DFT results

With ωB97X-D3(BJ), we obtain for gaseous W(C2Me2)(CO)4 (name: (2-butyne)tetracarbonyltungsten) a shortest W-C distance (center to ligand) of 2.012 Å, a longest W-C distance (center to ligand) of 2.087 Å, a smallest C-W-C angle of 84 degrees, a largest C-W-C angle of 162 degrees, a smallest C-W-C2Me2 angle of 99 degrees and a largest C-W-C2Me2 angle of 130 degrees.
Calculations on Cu_Ge in α-Ge with r²SCAN with HSE06 band edges (remark: a further charge may be stable; this method missed its lab check) yield a highest stable charge of 0.00 e.
With r²SCAN+rVV10, we obtain for monoclinic P21/c Hf0.5Zr0.5O2 doped with 6.25% Si on the cation sites (fully relaxed, single Hf15Zr15Si2O64 SQS) (remark: not checked against measurements) a shortest edge of the pseudocubic cell of 5.111 Å, a middle edge of the pseudocubic cell of 5.124 Å and a longest edge of the pseudocubic cell of 5.347 Å.
With transition-state theory on optB88-vdW//r²SCAN+rVV10, we obtain for the reaction [C4H10O3P]* + Ru(chd)(CO)3 → [C4H10O3P]Ru(chd)(CO)2* + CO (Ru(chd)(CO)3 = tricarbonyl(1,3-cyclohexadiene)ruthenium) at a full inhibitor layer of butylphosphonic acid (bound by BuPO3H2 + OH* → PC4H10O3* + H2O; 3.4 per nm²) on a-SiO2 (4.1 OH/nm²) (in-plane cell area 1.45 nm², pressure of the gas 10 Pa) (remark: not checked against measurements; from a constrained structure, not a true saddle; one patch of a glass that a learned potential made; the slab has a lower form; with estimated vibrations) a Arrhenius activation energy of the reaction from the adsorbed state (250 °C) of 1.65 eV, a log10 of the rate constant of the reaction from the adsorbed state in s⁻¹ (250 °C) of -2.0, a log10 of the reverse rate constant in s⁻¹ (250 °C) of 9.4 and a log10 of the reaction probability per collision (250 °C) of -12.6.
With scalar-relativistic r²SCAN, we obtain for a neutral He atom interacting with a neutral Hf atom in vacuum (lowest state found, φ defined by V(r) = (Z_1Z_2e²/4πε_0r)φ(r)) (remark: not checked against measurements; lacks spin-orbit coupling, which matters here) a screening function (3.25 Å apart) of 0.000120.
With HSE06, we obtain for the V_O–V_O complex in α-quartz GeO2 (space group P3_121) (charge +1, spin 1/2, about C1 symmetry, nucleus: Ge with 3 O at 1.76 to 1.77 Å and 1 Ge at 2.56 Å, 2.56 Å from the atom with the most spin) (remark: this charge is never the stable one; the isotropic part lacks core polarization) a principal ⁷³Ge hyperfine value (smallest in size) of -248 MHz, a principal ⁷³Ge hyperfine value (middle in size) of -249 MHz and a principal ⁷³Ge hyperfine value (largest in size) of -273 MHz.
With HSE06 ΔSCF, we obtain for an N atom (bonded to 4 Si at 1.79 to 1.83 Å; 1.8 Å from the defect's centre; 5.6 Å into the amorphous Si3N4 from the interface) at a Si dangling bond (backed by three N) (charge +1; 6.4 Å into the amorphous Si3N4 from the interface) in a stack of SiO2 on Si3N4 (remark: atoms' shifts narrowly missed their lab check; one small model of the interface) a core-level N 1s binding-energy shift (relative to the mean line inside the amorphous Si3N4 without the defect) of 1.99 eV.
With HSE06, we obtain for interstitial oxygen in amorphous Ga2O3 (site that at defect charge 0 hosts a peroxo group, with two O–Ga bonds of 1.95 and 2.01 Å from one O and two of 2.02 and 2.13 Å from the other) (remark: a learned potential made the glass; not checked against measurements, and a related check on crystals missed; the RPA puts such levels lower in energy; one site in one model) a transition level below conduction band (0/-2) of 1.48 eV.
Calculations on an O atom (bonded to 2 Ga and 2 Zn at 1.91 to 2.10 Å) in low-density amorphous structure of InGaZnO4 at 4.75 grams per cubic centimetre (defect-free, melt-quenched sample 5) with r²SCAN with semicore states (remark: such values missed their lab check; a learned potential made the glass) yield a quadrupole coupling C_Q of ¹⁷O of -3.00 MHz.
With r²SCAN + harmonic transition-state theory, we obtain for migration of the oxygen interstitial in TiAl3 (space group I4/mmm) (fast-diffusion direction, little anisotropy, H2O/H2 atmosphere at 1 bar per gas, dilute-limit model excluding compound formation) (remark: not checked against measurements; beyond the dilute limit, so only a formal value) a log10 of the permeability in atoms/(m s) (400 °C) of 17.7 and a log10 of the permeability in atoms/(m s) (800 °C) of 19.0.
With PW6B95-D3(BJ)//ωB97X-D3(BJ), we obtain for the gas-phase ligand exchange NiCp2 + AlH3 → NiHCp + AlH2Cp (remark: not checked against measurements) a transition-state enthalpy at 298 K (relative to the separated reactants, triplet path, step 1 of 2) of -5.9 kJ/mol.
Calculations on the gas-phase reaction Al(CH3CH(CH2)CH3)2(CH3) → Al(CH3CH(CH2)CH3)(CH3) + CH3CH(CH2)CH3 with a collision-limit estimate on r²SCAN-D4//PBE0-D3(BJ) with Lindemann falloff (remark: not checked against measurements) yield a log10 of an upper bound on the rate constant in s⁻¹ (300 °C, in 100 Pa of N2) of -7.0.